Simulation summary

Ge (Fd-3m) with Sn on 0.781% of the Ge sites (3.4×10²⁰ cm⁻³), periodic array of neutral dopants, at the undoped r2SCAN lattice, no spin-orbit coupling, conduction band edge taken at L
functional: r²SCAN
remark: not checked against measurements
energy of the conduction valley at Γ relative to the band edge (undoped host): -0.062 eV
change on doping in the energy of the conduction valley at Γ relative to the band edge: 0.007 eV
energy of the conduction valley at 0.81 of the way from Γ to X relative to the band edge (undoped host): 0.346 eV
change on doping in the energy of the conduction valley at 0.81 of the way from Γ to X relative to the band edge: -0.007 eV

bulk Ge (Fd-3m) containing Bi_Ge defects at a site fraction of 1.56% (6.8×10²⁰ cm⁻³), periodic array of neutral dopants, at the undoped r2SCAN lattice, no spin-orbit coupling, conduction band edge taken at L
functional: TASK on r2SCAN geometries
remark: not checked against measurements
energy of the conduction valley at Γ relative to the band edge (undoped host): -0.077 eV
change on doping in the energy of the conduction valley at Γ relative to the band edge: 0.024 eV
energy of the conduction valley at 0.81 of the way from Γ to X relative to the band edge (undoped host): 0.439 eV
change on doping in the energy of the conduction valley at 0.81 of the way from Γ to X relative to the band edge: -0.021 eV